Computed values

With RPBE//r2SCAN+rVV10, we obtain for the reaction O-H* + SiMe3(NMe2) → O-SiMe3* + HNMe2 (first ligand exchange) on Si(111), with one OH on each top Si atom (lateral cell area of 1.15 nm²) (remark: not checked against measurements) an adsorption energy before reaction (negative if bound) of 0.17 eV, a reaction energy (from the separated reactants to the separated products) of -0.38 eV, a reaction energy (from the separated reactants to the adsorbed products, before desorption) of -0.21 eV and a desorption energy of the gaseous product of -0.17 eV.
With ωB97M-V/SMD//B3LYP-D4 with 12 explicit outer waters, we obtain for the aqueous equilibrium [TeO(OH)2(H2O)2] + Cl⁻ + H⁺ ⇌ [TeCl(OH)3(H2O)2] (remark: not checked against measurements, and ωB97M-V/SMD's mean absolute error on binding constants is 1.8 log units) a log10 of the equilibrium constant at 25 °C of 3.7 and a standard Gibbs energy of reaction at 25 °C of -21.2 kJ/mol.
With r2SCAN+rVV10, we obtain for vacancy-compensated Ca-doped wurtzite Al0.75Sc0.25N (Ca on 18.8% of cation sites, vacancies on 6.25% of N sites) (zero stress, one Al27Sc12Ca9N45 special quasirandom structure (SQS)) an effective coordination number of N of 3.6 and a mean bond length of N of 1.977 Å.
With harmonic transition-state theory on optB88-vdW//rev-vdW-DF2, we obtain for the surface reaction CNH_ads → NH_ads + C_ads over Cu(111) (remark: the same calculation in rev-vdW-DF2 missed its lab check on barriers) a log10 of the forward rate constant in s⁻¹ (200 °C) of -17.2, a log10 of the forward rate constant in s⁻¹ (300 °C) of -12.3, a log10 of the forward rate constant in s⁻¹ (400 °C) of -8.8 and a log10 of the backward rate constant in s⁻¹ (300 °C, per site at unit coverages) of 6.6.
With ωB97M-V//ωB97X-D3(BJ), we obtain for the gas-phase dissociative ionization e⁻ + ZrCl2(OiPr) → ZrCl(OiPr) + Cl⁺ + 2 e⁻ (remark: not checked against measurements; a ground state's spin is unsure) a thermochemical threshold energy at 0 K of 18.42 eV.
Calculations on the Rh(CH3C(CH2)CH3)F5 adsorbate on the (Al,Rh)-terminated RhAl(110) slab with rev-vdW-DF2 (remark: this method missed its lab check; some starts fell apart, so it may be short-lived) yield a formation energy (against Rh(s), CH4(g), HF(g) and H2(g)) of 2.68 eV.
With r²SCAN, we obtain for a freestanding (111) thin film (t = 1.86 nm) of cubic Ni1 Si2 (Fm-3m) (18 atomic layers thick, Si surface and Ni subsurface layers 0.78 Å apart on each side before relaxation, [10-1] transport at 300 K, resolved by projection onto atom-centered spheres) a share of the ballistic conductance (layer 1 from the top, Si) of 5.2 %, a share of the ballistic conductance (layer 2 from the top, Ni) of 12.1 %, a share of the ballistic conductance (layer 3 from the top, Si) of 2.0 %, a share of the ballistic conductance (layer 4 from the top, Si) of 2.3 %, a share of the ballistic conductance (layer 5 from the top, Ni) of 9.1 % and a share of the ballistic conductance (layer 6 from the top, Si) of 2.9 %.
With CCSD(T)//ωB97X-D3(BJ), we obtain for the ionizing collision of an electron with a free TiH2Cl2 molecule producing TiHCl2 + H⁺ + 2e (remark: not checked against measurements; some of this molecule's thresholds have a large triples correction) a thermochemical threshold energy at 0 K of 15.93 eV.
Calculations on an isolated pair of neutral Li and As atoms (lowest electronic state found, head-on collision, by centre-of-mass energy) with scalar-relativistic LDA (remark: not checked against measurements) yield a distance of closest approach (at 1 eV) of 1.617 Å, a distance of closest approach (at 3 eV) of 1.472 Å, a distance of closest approach (at 10 eV) of 1.173 Å, a distance of closest approach (at 30 eV) of 0.902 Å, a distance of closest approach (at 100 eV) of 0.655 Å and a distance of closest approach (at 300 eV) of 0.4561 Å.
With ωB97M-V//ωB97X-D3(BJ), we obtain for the gas-phase dissociation AlMeF2⁻ → AlMeF + F⁻ (remark: not checked against measurements) a dissociation energy at 0 K of 3.78 eV.
Calculations on an O atom (bonded to 3 In and 1 Ga at 1.83 to 2.29 Å) in amorphous In-Ga-O with In:Ga = 1:2 (defect-free, melt-quenched sample 2) with HSE06 on r2SCAN geometries (remark: such values missed their lab check; a learned potential made the glass) yield a quadrupole coupling C_Q of ¹⁷O of -2.47 MHz.
With LAK on r2SCAN geometries, we obtain for a Zn atom (bonded to 4 O; 3.97 Å from the defect) at an O vacancy (charge 0; the missing O was bonded to 3 Ga; nearest metals Ga at 1.7 Å, Ga at 1.9 Å, Ga at 2.4 Å, Ga at 2.8 Å and Zn at 3.3 Å) in a-InGaZnO4 obtained at a quenching rate of 3 K ps⁻¹ (remark: such values missed their lab check; a learned potential made the glass) a quadrupole coupling C_Q of ⁶⁷Zn of 32.0 MHz.
With r²SCAN, we obtain for a melt-quenched TiN interlayer about 15 Å thick between bcc Mo(110) electrodes (ground state among 3 small samples only, first-named layer at the bottom, close-packed rows parallel across the stack) (remark: a learned potential made the glass) a mean Bader charge of the interlayer's Ti atoms of 1.64 e and a mean Bader charge of the interlayer's N atoms of -1.72 e.
With r2SCAN + T-matrix and Boltzmann transport, we obtain for phosphorus vacancies in B3 AlP (1×10²⁰ cm⁻³ of defects in the +3 charge state, neglecting phonon-carrier scattering) (remark: this method missed its lab check on dopants that give free carriers; the defect's scattering is probably a little low; a lower structure may have been missed; this charge state may not be the stable one) a reduction of the lattice thermal conductivity at 300 K of 66 % and an added thermal resistivity at 300 K of 18 m K/kW.
With LAK on r2SCAN geometries, we obtain for an O atom (bonded to 2 In, 1 Ga and 1 Zn; 2.50 Å from the defect) at interstitial H (charge -1; as H on metal; nearest metals Ga at 1.9 Å, In at 2.0 Å, Zn at 2.5 Å, In at 3.0 Å and In at 3.1 Å) in amorphous mixed oxide of indium, gallium and zinc in the atomic proportions 2:1:1 (remark: such values missed their lab check; a learned potential made the glass; usually not the lowest form at this charge) a quadrupole coupling C_Q of ¹⁷O of 1.65 MHz.
Calculations on AlMe3 adsorbed on bare α-quartz SiO2(0001), closed by siloxane bridges (coverage 0.70 × 10¹⁴ cm⁻², molecular state) with r2SCAN+rVV10 (remark: not checked against measurements; counts from the monomer, though the vapour can be largely dimers) yield an adsorption energy (negative if bound) of -0.57 eV.
With r²SCAN, we obtain for Si substituting for Cu at the (101)[010] symmetric tilt grain boundary in θ-CuAl2 (1.08 solute atoms per nm²) (remark: a lower structure of the clean boundary exists; the solute's site lies off the boundary plane) a shortest Si-Cu distance of 2.41 Å, a shortest Si-Al distance of 2.53 Å and an expansion normal to the boundary, relative to the clean one of 0.03 Å.
With RPBE//rev-vdW-DF2, we obtain for the reaction Ru(s) + Al(CH3)3(g) → RuAl(s) + 3/4 C(s) + 9/4 CH4(g) (remark: this method missed its lab check, putting depositions too far uphill) an electronic reaction energy of -2.41 eV, a reaction free energy with each gas at 1 bar (200 °C) of -2.74 eV, a reaction free energy with each gas at 1 bar (300 °C) of -2.81 eV and a reaction free energy with each gas at 1 bar (400 °C) of -2.88 eV.
Calculations on the B_Si-Vac_Si complex in C54 TiSi2 (at the lowest point of the migration energy curve) with RPBE (remark: a rival form or path lies close; not checked against measurements) yield a relaxation volume of -5.6 Å³.
With r2SCAN+rVV10, we obtain for MoCl5 adsorbed on bare Ir(111) (coverage 0.98 per nm², intact) a shortest bond from adsorbate Mo to surface Ir of 2.50 Å, a shortest bond from adsorbate Cl to surface Ir of 2.38 Å and a largest change in Mo-Cl bond length on adsorption of 0.350 Å.
Calculations on the reaction Cl* + H* → HCl(g) (recombinative desorption) at the two atoms of one dimer (Si-Cl and Si-H) on Si0.5Ge0.5(001)-2×1 with co-adsorbed H on surrounding sites (lateral cell area of 2.46 nm²) with r2SCAN+rVV10 (remark: not checked against measurements; one random arrangement of the alloy) yield a reaction energy (to the separated products) of 3.02 eV.
Calculations on O interstitial in an amorphous In-Ga mixed oxide (In:Ga = 1:5 by moles of metal) (at a site where it rests at charge 0 as a peroxide ion, with O bonded to Ga at 1.88 Å, In at 2.13 Å, and O bonded to Ga at 1.86 Å, Fermi level at the conduction band minimum, against ½O2) with HISS (remark: a learned potential made the glass; not checked against measurements, and a related check on crystals missed; one site in one model; includes a lasting rearrangement of the glass) yield a formation energy (charge -2) of -2.45 eV.
With scalar-relativistic r2SCAN, we obtain for an isolated Rh⁰–Lu⁰ atom pair (lowest-lying electronic state obtained) a highest occupied orbital energy (0.8 Å apart) of -2.64 eV, a highest occupied orbital energy (0.9 Å apart) of -3.11 eV, a highest occupied orbital energy (1 Å apart) of -3.14 eV, a highest occupied orbital energy (1.1 Å apart) of -3.18 eV, a highest occupied orbital energy (1.2 Å apart) of -3.26 eV and a highest occupied orbital energy (1.3 Å apart) of -3.38 eV.
With rev-vdW-DF2, we obtain for the reaction RhCl(PF3)2* → RhCl(PF3)* + PF3* on Si-terminated MnP-type RhSi(011) (axes b < a < c) (remark: this method puts whole depositions too far uphill) a reaction energy (each species adsorbed separately) of 0.13 eV.
With r2SCAN on HSE06 geometries, we obtain for the point defect Vac_Al in theta-Al2O3 (charge 0, spin 3/2, on the Al site with 4 O at a mean 1.77 Å, about C2 symmetry, nucleus: O with 2 Al at 1.90 Å, with the most spin, mean of 2 alike) (remark: the ground state is unsure; in a test radical the isotropic part was over 25% off the all-electron value) an isotropic ¹⁷O hyperfine coupling a of -33.8 MHz and an axial ¹⁷O hyperfine coupling b (A∥ = a + 2b) of -43.0 MHz.
With scalar-relativistic PBE0, we obtain for an isolated pair of neutral H and N atoms (lowest electronic state found, relative to the separate atoms) (remark: not checked against measurements) an interaction energy (0.25 Å apart) of 140.2 eV, an interaction energy (0.3 Å apart) of 94.72 eV, an interaction energy (0.35 Å apart) of 64.58 eV, an interaction energy (0.4 Å apart) of 44.03 eV, an interaction energy (0.45 Å apart) of 29.74 eV and an interaction energy (0.5 Å apart) of 19.68 eV.
Calculations on a hexagonal wurtzite Zn0.67Mg0.33O(0001) slab between the N-terminated (111) surfaces of two NbN electrodes shorted together (8 cation layers, ordered alloy whose minority cations form zigzag chains, rocksalt NbN pseudomorphic to the film, single ferroelectric domain, abrupt junctions) with r2SCAN+rVV10 (remark: not checked against measurements; an electrode reconstructed; a band edge is near the Fermi level in r2SCAN+rVV10, so carriers may spill into the film) yield an out-of-plane electric field in the film (negative if it opposes the polarization) of 1.2 MV/cm.
Calculations on SiHBr* on Mo(110) with rev-vdW-DF2 (remark: some starts fell apart, so it may be short-lived) yield a shortest bond from adsorbate Si to surface Mo of 2.46 Å, a shortest bond from adsorbate H to surface Mo of 1.84 Å, a Si-H bond length within the adsorbate of 1.71 Å and a Si-Br bond length within the adsorbate of 2.24 Å.
Calculations on tetragonal La1 Si2 (I41/amd) (0.2 atomic percent excess lanthanum) with r2SCAN + transition-state theory with r2SCAN vibrations (remark: this method missed its lab check on diffusion in compounds; leaves out a mechanism that could be faster; a lower path may exist) yield a Arrhenius activation energy at 300 °C of the net-transport (not tracer) diffusivity of Si (along c) of 0.65 eV, a log10 of the net-transport (not tracer) diffusivity of Si in cm²/s at 100 °C (along c) of -12.6, a log10 of the net-transport (not tracer) diffusivity of Si in cm²/s at 300 °C (along c) of -9.6, a log10 of the net-transport (not tracer) diffusivity of Si in cm²/s at 400 °C (along c) of -8.7, a prefactor of the net-transport (not tracer) diffusivity of Si (along c) of 0.0001 cm²/s and an activation volume of the net-transport (not tracer) diffusivity of Si (along c) of -0.16 atomic volumes.
Calculations on the point defect Sb_B in zinc-blende BP (1×10²⁰ cm⁻³ of defects in the +2 charge state, neglecting phonon-carrier scattering) with r2SCAN + T-matrix and Boltzmann transport (remark: this method missed its lab check on dopants that give free carriers) yield a reduction of the lattice thermal conductivity at 300 K of 71 % and an added thermal resistivity at 300 K of 5.2 m K/kW.
With r2SCAN+rVV10, we obtain for a single Al atom on unsupported monolayer hexagonal BN with one B vacancy at 4% equibiaxial tensile strain (adsorbed state, relaxed) a Bader charge of Al of 2.47 e, a Hirshfeld moment of Al of 0.00 μB, a net spin moment of 0 μB and a shortest Al-N distance of 1.74 Å.
With harmonic transition-state theory on optB88-vdW//rev-vdW-DF2, we obtain for the reaction CH2OH* → CHOH* + H* on Mo/N-terminated β-Mo2N(001) (remark: the same calculation in rev-vdW-DF2 missed its lab check on barriers; the program warned about an electronic state) a log10 of the forward rate constant in s⁻¹ (200 °C) of 6.1, a log10 of the forward rate constant in s⁻¹ (300 °C) of 7.3, a log10 of the forward rate constant in s⁻¹ (400 °C) of 8.2 and a log10 of the backward rate constant in s⁻¹ (300 °C, per site at unit coverages) of 7.1.